crystal & method & remark & log10 of an upper bound on the rate constant in cm³ molecule⁻¹ s⁻¹ (100 °C, high-pressure limit) & log10 of an upper bound on the rate constant in cm³ molecule⁻¹ s⁻¹ (200 °C, high-pressure limit) & log10 of an upper bound on the rate constant in cm³ molecule⁻¹ s⁻¹ (300 °C, high-pressure limit) & log10 of an upper bound on the rate constant in cm³ molecule⁻¹ s⁻¹ (400 °C, high-pressure limit) \\
\hline
the gas-phase protolysis SnCl2 + HN(CH3)2 → Sn(N(CH3)2)Cl + HCl & collision-limit rate theory on r2SCAN-D4//ωB97X-D3(BJ) & the same calculation in ωB97M-V missed its lab check on rates; no saddle was found, and the real rate may be far lower & -20.4 & -18.3 & -16.9 & -15.9 \\